Computed values

Task: estimate the DFT-r2SCAN result for Ti3Ta3N (space group Fd-3m).
Answer: perceptual lightness L* 81, color coordinate a* 0.00, b* coordinate in CIELAB colour space 1 and C* 1

Task: estimate the DFT-r2SCAN result for tetragonal AuAg2Y3 (space group P4/mmm).
Answer: perceptual lightness L* 70, color coordinate a* 7, b* coordinate in CIELAB colour space 13 and C* 15